[r2SCAN+rVV10] wurtzite AlN with Zn on 16.7% of the cation sites and Ti on 16.7% of the cation sites, (0001) film at +1% biaxial strain, one quasi-random Al32Zn8Ti8N48 cell, uniform polarization reversal through the layered hexagonal structure: average anion displacement relative to the cations = 1.126 angstrom, path-averaged effective charge of an anion = -3.02 e
[r2SCAN+rVV10] V,N-codoped polar orthorhombic ZrO₂ (Pca2₁) with V on 12.5% of cation sites and N on 6.25% of anion sites, σ = 0, Zr₂₈V₄O₆₀N₄ SQS (one configuration), homogeneous P reversal through P4_2/nmc (remark: the polar phase is strongly distorted; a more distorted form of the stress-free polar phase is lower): average anion displacement relative to the cations = 0.403 angstrom, path-averaged effective charge of an anion = -1.96 e